Computed values

Calculations on a boron atom occupying a silicon lattice site (BSi) (site 1 of 2) in keatite (silicon dioxide) (P43212) (1 in 12) with r2SCAN yield a net μ_spin per cell of 1 μ_B and a maximum local spin moment of 0.360 μ_B. With PBEsol, we obtain for a copper atom occupying a zinc lattice site (CuZn) (site 2 of 3) in orthorhombic Mg2Zn5O7 (Immm) (10% Cu) a net μ_spin per cell of 1 μ_B and a maximum local spin moment of 0.577 μ_B.